Zr<sub>4</sub>CoNi<sub>3</sub>Si<sub>4</sub> (Pm, no. 6), constrained to the Ti<sub>4</sub>CoNi<sub>3</sub>Si<sub>4</sub> lattice | MS2 | density of states within about 0.4 eV of the Fermi level 0.444 states/eV per atom
V2CoNiSi8 (R3m), -1% biaxial strain in the (0001) plane | rev-vdW-DF2 | density of states within about 0.4 eV of the Fermi level 0.436 states/eV per atom | energy relative to the unstrained cell 2.613 meV/atom | mean in-plane stress, positive in tension -3.161 GPa